Task: estimate the MACE-MPA-0 (machine-learned potential) result for neutral v(Zn) (site 2 of 4) in MgCdZn4S6 (P3m1, No. 156) (36-atom supercell, referenced to the pure elements).
Answer: formation energy 3.86 eV

Q: What does ωB97X give for MgZnSi2Sb2As2 (C2, No. 5)?
A: The volume is 25.5 Å³/atom.

Q: What does r2SCAN give for the (110) surface of Y2NiZn (Fm-3m) (12.1 Å film)?
A: The surface formation energy is 1.12 J/m2.

Q: What does HSE06 give for the (110) face of Sc2AgGa (P4/mmm, No. 123) (d_slab = 7.0 Å) (remark: doubtful: it includes the strain energy of another functional's geometry)?
A: The surface formation energy is 1.28 J/m2.